[LDA] TaZrWMo in F-43m: ΔH_f = 0.00 eV atom⁻¹
[HSE06] CaRu₃SnGe in P-6m2 (remark: doubtful): ΔH_f = -0.19 eV atom⁻¹
[BLYP] LiScNiSi in F-43m: ΔH_f = -0.60 eV atom⁻¹
[vdW-DF-cx] CaCdSe₂ in P4/mmm: ΔH_f = -1.37 eV atom⁻¹
[r2SCAN] Pt₂B in P6₃/mmc: ΔH_f = -0.20 eV atom⁻¹
[LDA] ordered GaP₀.₅Sb₀.₅ in I-42d: ΔH_f = -0.24 eV atom⁻¹
[r2SCAN] CuAgBi₂O₄ in C2/m: ΔH_f = -0.87 eV atom⁻¹
[MACE-MPA-0 (machine-learned potential)] ordered Ga₀.₂In₀.₈As in Cm: ΔH_f = -0.26 eV atom⁻¹